Simulation summary

crystal, symmetry, method, result
Tl5Ag3(P2S6)2, C2/c, r2SCAN+rVV10, occupation n_6s per Tl atom 1.9; normalized first moment of the occupied Tl 6s projected density of states about the VBM -4.27 eV; occupation n_6p per Tl atom 0.9; occupation n_4d per Ag atom 9.8; normalized first moment of the occupied Ag 4d projected density of states about the VBM -3.31 eV; occupation n_3p per P atom 2.9
SrScPt2Al, I-4m2, r2SCAN, ε2 at 0.5 eV excluding the intraband (Drude) term 62; ε2 at 0.75 eV excluding the intraband (Drude) term 21; ε2 at 1 eV excluding the intraband (Drude) term 20; ε2 at 1.25 eV excluding the intraband (Drude) term 19; ε2 at 1.5 eV excluding the intraband (Drude) term 18; ε2 at 2 eV excluding the intraband (Drude) term 12
Fe2CoAlC, P4/mmm, r2SCAN, bulk elastic modulus 171 GPa
CaLaPt2, Amm2, r2SCAN, mean imaginary part of the interband dielectric function from 800 to 2500 nm 17
MgTiAu2, Pmmm, r2SCAN, N_3d(EF) of Ti in states/(eV·Ti atom) 1.17; N_5d(EF) of Au in states/(eV·Au atom) 0.089
CaTe2, I4/mcm, r2SCAN+rVV10, n-type DOS effective mass 2.5 m_0; NC (300 K) 9.6e+19 cm⁻³; energy of the next conduction band above the lowest one 0.44 eV; hole effective mass mh* 0.33 m_0; hole density-of-states effective mass 0.41 m_0; valence-band effective DOS at 300 K 6.7e+18 cm⁻³
cubic perovskite CsCaH3, -, r2SCAN, ⟨q_Bader⟩(Cs) 0.75 e; ⟨q_Bader⟩(Ca) 1.52 e; ⟨q_Bader⟩(H) -0.76 e
LiNi(CO3)(SO4), P21, r2SCAN+U, E_hull 106 meV/atom; theoretical density 2.78 g/cm^3
Nb4Rh, R-3m, r2SCAN, occupation n_4d per Nb atom 4.2; occupied Nb 4d band centre relative to EF -2.23 eV; occupation n_4d per Rh atom 8.1; occupied Rh 4d band centre relative to EF -3.57 eV
Li4SbS4, Cmcm, r2SCAN, volume 20 Å³/atom
LaPdPt, Imma, r2SCAN, ε2 at 3 eV excluding the intraband (Drude) term 18; ε2 at 5 eV excluding the intraband (Drude) term 8.8
Y2Cu2Sn, Cmmm, r2SCAN, second-order elastic constant C44 35.5 GPa; second-order elastic constant C55 20.6 GPa; second-order elastic constant C66 48.8 GPa